Calculated properties

GW (G0W0 from r2SCAN) predicts that ordered Mg0.5Zn0.5Se in P-4m2 has a calculated minimum direct band gap of 3.58 eV, a QP weight at the VBM of 0.78, a Z factor at the conduction band edge of 0.81, a calculated band gap in the presence of spin-orbit coupling of 3.46 eV and a calculated lowest direct bandgap including spin-orbit interaction of 3.46 eV.
DFT (r2SCAN) predicts that TlBO2 in P41 has a calculated minimum direct band gap of 3.18 eV and a calculated band gap in the presence of spin-orbit coupling of 3.05 eV.
hybrid DFT (HSE06) gives Ba3S4I2 in C2/c a calculated minimum direct band gap of 3.33 eV, a calculated band gap in the presence of spin-orbit coupling of 3.24 eV and a calculated lowest direct bandgap including spin-orbit interaction of 3.32 eV.
hybrid DFT (HSE06) predicts that RbLiTeO3·2H2O in P1 has a calculated minimum direct band gap of 5.63 eV, a calculated band gap in the presence of spin-orbit coupling of 5.20 eV and a calculated lowest direct bandgap including spin-orbit interaction of 5.60 eV.
hybrid DFT (HSE06) gives BeSeO3 in Pbca a calculated minimum direct band gap of 6.31 eV and a calculated band gap in the presence of spin-orbit coupling of 6.17 eV.
hybrid DFT (HSE06) predicts that C18H10O3S3 in P-1 has a calculated minimum direct band gap of 1.94 eV and a calculated band gap in the presence of spin-orbit coupling of 1.85 eV.
hybrid DFT (HSE06) predicts that CeLi8Se6 in R-3 has a calculated minimum direct band gap of 2.22 eV, a calculated band gap in the presence of spin-orbit coupling of 1.87 eV and a calculated lowest direct bandgap including spin-orbit interaction of 2.00 eV.
hybrid DFT (HSE06) predicts that C4H11N9O8 in P-1 has a calculated minimum direct band gap of 3.24 eV and a calculated band gap in the presence of spin-orbit coupling of 3.19 eV.
hybrid DFT (HSE06) gives MgBaSe2 in Pnma a calculated minimum direct band gap of 2.52 eV and a calculated band gap in the presence of spin-orbit coupling of 2.48 eV.
hybrid DFT (HSE06) gives RaLa2Cr2TiO9 in Cmmm a calculated minimum direct band gap of 3.45 eV and a calculated band gap in the presence of spin-orbit coupling of 3.45 eV.
DFT (r2SCAN) gives Mg2NH in I4_1/amd a calculated minimum direct band gap of 3.23 eV.
hybrid DFT (HSE06) predicts that BaMg3P4O14 in P2_1/c has a calculated minimum direct band gap of 7.32 eV and a calculated band gap in the presence of spin-orbit coupling of 7.29 eV.
hybrid DFT (HSE06) gives UAg2NaCl8 in P-1 a calculated minimum direct band gap of 1.91 eV.
hybrid DFT (HSE06) gives SrLaCuSeS2 in Cmcm a calculated minimum direct band gap of 2.38 eV and a calculated band gap in the presence of spin-orbit coupling of 2.23 eV.
DFT (r2SCAN) predicts that TcFrO4 in I4_1/amd has a calculated minimum direct band gap of 3.99 eV, a calculated band gap in the presence of spin-orbit coupling of 3.99 eV and a calculated lowest direct bandgap including spin-orbit interaction of 3.99 eV.
hybrid DFT (HSE06) predicts that MgLa2GeO6 in R-3 has a calculated minimum direct band gap of 6.11 eV and a calculated band gap in the presence of spin-orbit coupling of 5.98 eV.